{"compound": "BiIn4Sb3", "space_group": "#215", "system": "+2.4% uniaxial strain parallel to [001]", "method": "PBEsol", "min. optical phonon freq. at Γ (imag. as negative) [cm^-1]": 29.65}
{"compound": "AlGa2AsSb2", "space_group": "#119", "system": "-3% uniaxial strain parallel to [110]", "method": "PET-OMat-S (machine-learned potential)", "min. optical phonon freq. at Γ (imag. as negative) [cm^-1]": 32.29}
{"compound": "SiC", "space_group": "#65", "system": "pressurized to 9 GPa", "method": "rev-vdW-DF2", "min. optical phonon freq. at Γ (imag. as negative) [cm^-1]": 223.4}
{"compound": "GaLi2LuS4", "space_group": "#82", "method": "r2SCAN+D4", "min. optical phonon freq. at Γ (imag. as negative) [cm^-1]": 90.65, "average high-frequency dielectric constant": 4.290, "static refractive index n(0) averaged over directions": 2.071, "optical anisotropy Δn (ne − no)": 0.051}
{"compound": "nine-layer rhombohedral RuBaO3", "system": "-0.8% uniaxial strain parallel to [0001]", "method": "r²SCAN", "min. optical phonon freq. at Γ (imag. as negative) [cm^-1]": 72.29}
{"compound": "Sc2YAl3N6", "space_group": "P3m1", "method": "PBEsol", "min. optical phonon freq. at Γ (imag. as negative) [cm^-1]": 93.92, "average lattice thermal conductivity at 300 K [W/mK]": 9.425, "κL (⊥ c, 300 K) [W/mK]": 10.04, "isotopically pure lattice thermal conductivity κ_pure at 300 K, averaged over x, y and z [W/mK]": 9.426}
{"compound": "Al6CoSr", "space_group": "#123", "method": "PBEsol", "min. optical phonon freq. at Γ (imag. as negative) [cm^-1]": 97.91, "300 K lattice-scattering resistivity in the basal plane [uOhm cm]": 11.77, "phonon-limited resistivity along the c axis at 300 K [uOhm cm]": 22.91, "total EPC strength λ": 0.291, "electron mean free path (EMFP) at 300 K [nm]": 10.47}
{"compound": "ZnCdCa2O4", "space_group": "#121", "method": "PBEsol", "min. optical phonon freq. at Γ (imag. as negative) [cm^-1]": 105.8}
{"compound": "TiHfAl4O10", "space_group": "#38", "method": "PBEsol", "min. optical phonon freq. at Γ (imag. as negative) [cm^-1]": 125.8}
{"compound": "3R-MoS2", "system": "pressurized to 4 GPa", "method": "LDA", "min. optical phonon freq. at Γ (imag. as negative) [cm^-1]": 300.3}
{"compound": "CrVMoTaC2", "space_group": "#99", "method": "PBEsol", "min. optical phonon freq. at Γ (imag. as negative) [cm^-1]": 145.1}
{"compound": "Cd3PbSe4", "space_group": "#8", "method": "HSE06", "min. optical phonon freq. at Γ (imag. as negative) [cm^-1]": 24.84}